DFT results

According to AM05, cubic Y$_3$ScS$_4$ in Pm$\bar{3}$m has a DOS within ~0.4 eV of E$_F$ of 0.457 states/eV per atom.